{"formula": "MgBeHg6S8", "sg": "F-43m", "xc": "AM05", "remark": "doubtful: it includes the strain energy of another functional's geometry", "energy of mixing from BeHg3S4 and MgHg3S4 in the P-43m structure [meV/atom]": 16.79}